DFT results

- TiVO4 (C2221, no. 20): spin-polarised G₀W₀@HSE06 (with r²SCAN+U's spin-orbit coupling added) conduction band edge spin splitting (HSE06+G0W0 with SOC) 0.64 eV, QP band gap Eg (G0W0/HSE06, with SOC) 1.62 eV, energy of the lowest unoccupied d state above the CBM (G0W0 on HSE06, with SOC) 0.00 eV
- orthorhombic CaVO3 (Pnma): spin-polarised G₀W₀@HSE06 (with PBEsol+U's spin-orbit coupling added) conduction band edge spin splitting (HSE06+G0W0 with SOC) 0.00 eV, QP band gap Eg (G0W0/HSE06, with SOC) 1.70 eV, energy of the lowest unoccupied d state above the CBM (G0W0 on HSE06, with SOC) 0.00 eV
- PtVO4 (I41md): spin-polarised G₀W₀@HSE06 (with r²SCAN+U's spin-orbit coupling added) conduction band edge spin splitting (HSE06+G0W0 with SOC) 0.00 eV, QP band gap Eg (G0W0/HSE06, with SOC) 1.86 eV, energy of the lowest unoccupied d state above the CBM (G0W0 on HSE06, with SOC) 0.00 eV
- CaFe3Ti4O12 (Im-3): spin-polarised G₀W₀@HSE06 (with r²SCAN+U's spin-orbit coupling added) conduction band edge spin splitting (HSE06+G0W0 with SOC) 0.00 eV, QP band gap Eg (G0W0/HSE06, with SOC) 1.96 eV, energy of the lowest unoccupied d state above the CBM (G0W0 on HSE06, with SOC) 0.00 eV